Computed values

Compound	Space group	System	Theory	Remark	γ_surf [J/m^2]
Mg11CdSb6N18	P1	(10-1) surface	r²SCAN	-	1.37
BaLa2NiS2	P-3m1	(01-11) surface, no spin	r²SCAN	-	0.67
AgSbSiO5	Pnna	(010) surface	r²SCAN	-	1.26
(10-12) trigonal LaCa5Ge3 surface	P3m1	-	PBEsol	-	0.69
(011) orthorhombic RuNiAc surface	Imma	-	r²SCAN	-	1.10
(30-31) hexagonal osmium monoboride surface	P-6m2	-	r²SCAN	-	3.44
(001) orthorhombic Al9Ir3Sc2 surface	Cmcm	-	r²SCAN	-	1.91
(001) tetragonal zirconium silicon selenide surface	P4/nmm	-	r²SCAN	-	0.15
(001) orthorhombic SnNiLi surface	Pnma	nonmagnetic calculation	r²SCAN	-	0.96
(114) tetragonal zinc carbodiimide surface	I-42d	-	r²SCAN	-	0.91
(110) tetragonal ordered Ta0.5Nb0.5 surface	P42/mmc	-	r²SCAN	-	2.44
(111) cubic Al4Ni3CoMn8 surface	P-43m	-	r²SCAN	-	2.01
(100) monoclinic CdCu2SiSe2S2 surface	C2	-	r²SCAN	-	0.33
(010) orthorhombic SnNiNd2 surface	Cmcm	nonmagnetic calculation	PBEsol	-	0.96
(211) orthorhombic NiHf surface	Pnma	nonmagnetic calculation	r²SCAN	-	2.08
(001) triclinic Cr5Li4F30 surface	P-1	-	r2SCAN+U+rVV10	-	0.17
(110) tetragonal GaNaSe2 surface	I-42d	-	r2SCAN+rVV10	-	0.48
(11-28) hexagonal WTeS surface	P63mc	-	r²SCAN	-	0.68
(100) orthorhombic Pt2NiHf3 surface	Pnma	nonmagnetic calculation	r²SCAN	-	2.01
(0001) rhombohedral dibismuth tritelluride surface	-	-	r²SCAN	-	0.04
MnW6O12	R-3	(12-32) surface	r²SCAN	perhaps lowered by a distortion	2.17
(0001) rhombohedral Ga3Zn3V surface	R-3m	-	r²SCAN	-	1.02
(310) tetragonal Pt2Ho3 surface	P4/mbm	-	r²SCAN	-	1.20
PbAl2O4	Ama2	(100) surface	r²SCAN	-	1.06